Simulation summary

vdW-DF2 gives the (010) face of Ir<sub>2</sub>S<sub>3</sub> in No. 60 (9.0 Å slab) an ionization potential (IP) of 5.3 eV.
r²SCAN gives the (001) face of NaSnF<sub>2</sub>Cl in No. 11 (7.7 Å slab) an ionization potential (IP) of 6.2 eV.